Computed values

1. intermetallic Nb3W2 in C2/m: HSE06 computed band gap 0.00 eV
2. (010) laurionite-type BaHOCl surface, 11.9 Å film: HSE12 computed band gap 6.02 eV
3. Fe2Ni3Cu in P4/mmm, (110) surface, 5.3 Å film: PBEsol computed band gap 0.00 eV
4. (10-10) Bi2AsTe surface in R-3m, 7.8 Å film: HISS computed band gap 0.00 eV